Ge(Se₀.₉₆₉O₀.₀₃₁)₂ (space group I4̄2d, #122), random solid solution
functional: r²SCAN+rVV10
formation energy: -0.3 eV per atom

Pb₀.₃₇₁Ge₀.₆₂₉Te (space group Fm3̄m, #225), random solid solution
functional: r²SCAN+rVV10
remark: The cell didn't keep the structure that is given, since the atoms of one kind of site moved 0.16 Å together, so its values are those of a distorted form
formation energy: -0.2 eV per atom

NaAg₂CeCl₈ (space group P2/m, #10)
functional: r²SCAN+rVV10
formation energy: -1.5 eV per atom

CdZnS (Cd fraction 0.625) (space group P6₃mc, #186), random solid solution
functional: r²SCAN+rVV10
formation energy: -0.8 eV per atom

Ge₀.₃₃₃Si₂.₆₆₇N₄ (space group P6₃/m, #176), random solid solution
functional: DFT-r2SCAN
formation energy: -1.2 eV per atom

Hf0.259Ti0.741Se2 (space group P-3m1), random alloy
functional: r²SCAN+rVV10
formation energy: -1.4 eV per atom

(Fe₀.₇₅Ga₀.₂₅)₂O₃ (space group R3̄c, #167), random solid solution
functional: r²SCAN+U
formation energy: -1.8 eV per atom

MgTeSe (Se fraction 0.896) (space group P6₃mc, #186), random solid solution
functional: r²SCAN+rVV10
formation energy: -1.4 eV per atom